formula	system	method	remark	result
rutile titanium dioxide	Tc replacing Ti, charge +1, spin 1, about C2 symmetry, nucleus: O with 2 Ti at 1.94 Å and 1 Tc at 2.04 Å, 2.04 Å from the atom with the most spin	PBEsol on HSE06 geometries	-	isotropic ¹⁷O hyperfine constant A$_{iso}$ 1.47 MHz; anisotropic ¹⁷O hyperfine coupling constant b (A∥ = a + 2b) -1.63 MHz; e²qQ/h for ¹⁷O -2.31 MHz; atomic spin population (Voronoi partitioning) 0.026 electrons
Si–Si bond cleavage in the silicon cluster model Si(SiH$_{3}$)$_{2}$(OH)-SiH$_{3}$ by two HF molecules in aqueous solution	associative mechanism, 3 additional explicit waters, preformed etchant complex at 1 mol/L	LC-ωPBE-D3(BJ)/SMD//B3LYP-D4	this method missed its lab check	Gibbs free energy of the reactant complex relative to the separated reactants at 25 °C 26.8 kJ mol⁻¹